Calculated properties

Formula & Symmetry & Case & Functional & Remark & Surface energy [J/m2] \\
\hline
Ca₈N₅ (1 0 0) surface & F4̄3m & - & r²SCAN & - & 0.6 \\
Ag₂HgSnTe₂Se₂ (1 0 0) surface & C2 & - & r²SCAN+rVV10 & may be polar & 0.7 \\
D023 HfAl3 & I4/mmm & (116) surface & r²SCAN & - & 1.7 \\
strontium zinc oxide (0 1 1) surface & Pnma & - & r²SCAN & - & 1.2 \\
T2-MgAl₂C₂ (101̄2) surface & - & - & r²SCAN & - & 1.8 \\
Nb₅SiB₂ T2 phase (1 0 0) surface & - & - & r²SCAN & - & 3.0 \\
manganese (1 1 1) surface & Im3̄m & - & r²SCAN & - & 1.8 \\
Ir₂ZrSi (1 1 0) surface & Pnma & - & r²SCAN & - & 2.0 \\
In2Te & P-3m1 & (01-11) surface & r²SCAN+rVV10 & - & 0.4 \\
CaLaCrTiO₆ (1 0 0) surface & P2₁ & - & r²SCAN+U & - & 1.4 \\
InNb₃O₉ (0 0 1) surface & Pc & - & r²SCAN+rVV10 & may be polar & 1.3 \\
HfZnGa (101̄0) surface & P6̄m2 & - & r²SCAN & - & 1.7 \\
TbMgPd & P-62m & (10-10) surface & r²SCAN & - & 1.1 \\
LiGdTe₂ (0001) surface & P3m1 & - & r²SCAN & - & 0.4 \\
Zr₂Ni₂P₃ (1 0 1̄) surface & C2/m & spin-paired calculation & r²SCAN & - & 1.1 \\
Ag₂SiSeS₂ (1 0 0) surface & Cmc2₁ & - & r²SCAN+rVV10 & - & 0.3 \\
Mg₂SnSiP₄ (1 0 0) surface & I4̄ & - & r²SCAN & - & 1.1 \\
Na5Gd4Si4O16F & I-4 & (310) surface & r²SCAN & - & 1.1 \\
La₄Te₃S (3 1 0) surface & Pm3̄m & - & r²SCAN+rVV10 & - & 0.7 \\
CdGa₄As₄Se (112̄0) surface & R3m & - & r²SCAN & - & 0.6 \\
Hf₂Zn (1 0 5) surface & I4/mmm & - & r²SCAN+rVV10 & - & 2.2 \\
TeSe₄I (1 0 1̄) surface & C2/m & - & r²SCAN+rVV10 & - & 0.2 \\
Y₃HfAs₄ (0 1 0) surface & Cmmm & - & r²SCAN & - & 0.8 \\
Ta₄Nb₄Ru (2 1 1) surface & I4/mmm & - & r²SCAN+rVV10 & - & 3.1 \\